crystal  space group  theory  result  observed
Gd2AgSi3  Imm2  r2SCAN+rVV10  maximum atomic magnetic moment μ_max 7.13 Bohr magnetons; Js 0.00 T; magnitude of the spin polarization at the Fermi level 0.00 %; E(lowest non-FM order) − E(FM) -11 meV per magnetic atom  -
1T-CrSe2  -  vdW-DF-cx  maximum atomic magnetic moment μ_max 2.08 Bohr magnetons; Js 0.00 T; magnitude of the spin polarization at the Fermi level 0.00 %; E(lowest non-FM order) − E(FM) -11 meV per magnetic atom  -
Cd2TeSe  No. 115  r2SCAN+rVV10  ΔEf -0.61 eV atom⁻¹  -
RbSc3S4  No. 194  r2SCAN  volume 20.8 Å^3/atom  -
Sc3N2 (100)  No. 12  r2SCAN  E_surf 1.20 J/m^2  -
V5Ir  No. 65  r2SCAN  ΔEf -0.36 eV atom⁻¹  -
KAg (0001)  No. 166  RPBE  RPBE adsorption energy of H 0.194 eV; CO adsorption energy (RPBE) -0.15 eV; E_ads(H) − E_ads(CO) (RPBE) 0.34 eV  -
In2GeTe  No. 122  HSE06  valence-band Nv*K* at the HSE06 level 0.7; hole mass mh along the lowest-mass direction with the HSE06 hybrid functional 0.37 m₀; HSE06 hole effective mass along the heaviest direction 0.43 m₀; smallest HSE06-calculated vertical energy distance from the hole band to the next band near the VB edge 0.07 eV; assured HSE06 complexity factor for holes 0.7; assured hole density-of-states effective mass (HSE06) 0.30 m₀  -
beta-P4S5  -  r2SCAN+rVV10  ΔEf -0.18 eV atom⁻¹  P4S5 (P21): formation enthalpy = -72.8 kcal/mol, or -0.351 eV/atom (298 K)
chalcopyrite LiInTe2  -  r2SCAN+rVV10  bulk elastic modulus 28 GPa  -
In7SbSe20  No. 1  r2SCAN+rVV10  theoretical density 5.15 g/cm^3; cohesive energy of the solid 3.08 eV atom⁻¹  -
MnFeCo2  Fm-3m  r2SCAN  net magnetization 2.27 μB/atom  -